Simulation summary

At the HSE06 level, a Hf atom (bonded to 6 O at 1.92 to 2.39 Å; 0.7 Å into the amorphous HfO2 from the interface) in a stack of amorphous HfO2 on amorphous SiO2 (model 2) (remark: one small model of the interface) shows an intrinsic-atomic-orbital (IAO) charge of Hf (ground state) of 1.58 e.